| Compound | Case | Functional | Remark | Initial-state Bader charge of Co (no core hole) [e] | Bader charge on Co in the core-hole state, including the charge of the hole [e] | Spin magnetic moment localised on the cobalt site in the ground state (GS) [Bohr magnetons] | Spin magnetic moment localised on the cobalt site with the core-level vacancy present [Bohr magnetons] |
|---|---|---|---|---|---|---|---|
| clean Co(0001) | surface Co atom (bonded to H and 9 Co; level with the adsorbate-free surface's top heavy atom; one of 3 alike) beside reacted HBr (split into Br (on Co) and H (on Co)), surface coverage 1.19 nm⁻² | r2SCAN on r2SCAN+rVV10 geometries | other products may be lower | 0.09 | -0.03 | 1.81 | 0.49 |